Computed values

BLYP predicts that orthorhombic CoNi (Imma, No. 74) (remark: doubtful: it includes the strain energy of another functional's geometry) has a ΔE vs. R-3m order of -0.620 meV atom⁻¹. EAM (force field) predicts that orthorhombic PdPt (Imma, No. 74) has a ΔE vs. R-3m order of 7.480 meV atom⁻¹.